DFT results

CuGe$_{2}$Te$_{4}$ in P$\bar{4}$2m, no. 111 by r²SCAN+rVV10 → states at the Fermi level per eV per atom of its element (Cu 3d) 0.13, states at the Fermi level per eV per atom of its element (Ge 4s) 0.27, states at the Fermi level per eV per atom of its element (Ge 4p) 0.17, states at the Fermi level per eV per atom of its element (Te 5s) 0.026, states at the Fermi level per eV per atom of its element (Te 5p) 0.41
Cu$_{5}$Au$_{6}$Ge in Cmmm, no. 65 by r²SCAN → states at the Fermi level per eV per atom of its element (Cu 3d) 0.11, states at the Fermi level per eV per atom of its element (Au 5d) 0.099, states at the Fermi level per eV per atom of its element (Ge 4s) 0.11, states at the Fermi level per eV per atom of its element (Ge 4p) 0.55
La2PS in P4/mmm by r²SCAN+rVV10 → states at the Fermi level per eV per atom of its element (La 5d) 0.50, states at the Fermi level per eV per atom of its element (La 4f) 0.094, states at the Fermi level per eV per atom of its element (P 3p) 0.082, states at the Fermi level per eV per atom of its element (S 3p) 0.043
La$_{2}$Pt$_{8}$As in Amm2, no. 38 by r²SCAN → states at the Fermi level per eV per atom of its element (La 5d) 0.30, states at the Fermi level per eV per atom of its element (La 4f) 0.042, states at the Fermi level per eV per atom of its element (Pt 5d) 0.34, states at the Fermi level per eV per atom of its element (As 4s) 0.046, states at the Fermi level per eV per atom of its element (As 4p) 0.26
Ca$_{3}$AgGe$_{3}$ in C2/m, no. 12 by r²SCAN → states at the Fermi level per eV per atom of its element (Ca 3d) 0.17, states at the Fermi level per eV per atom of its element (Ag 4d) 0.057, states at the Fermi level per eV per atom of its element (Ge 4s) 0.008, states at the Fermi level per eV per atom of its element (Ge 4p) 0.27
SrSn$_{5}$Te$_{7}$ in Cmcm, no. 63 by r²SCAN+rVV10 → states at the Fermi level per eV per atom of its element (Sr 4d) 0.18, states at the Fermi level per eV per atom of its element (Sn 5s) 0.30, states at the Fermi level per eV per atom of its element (Sn 5p) 0.13, states at the Fermi level per eV per atom of its element (Te 5s) 0.012, states at the Fermi level per eV per atom of its element (Te 5p) 0.52
ScNi$_{3}$Zn$_{2}$ in P6/mmm, no. 191 by r²SCAN → states at the Fermi level per eV per atom of its element (Sc 3d) 0.69, states at the Fermi level per eV per atom of its element (Ni 3d) 0.57, states at the Fermi level per eV per atom of its element (Zn 3d) 0.020
HfAl$_{7}$ in Fm$\bar{3}$m, no. 225 by r²SCAN → states at the Fermi level per eV per atom of its element (Hf 5d) 0.92, states at the Fermi level per eV per atom of its element (Al 3p) 0.30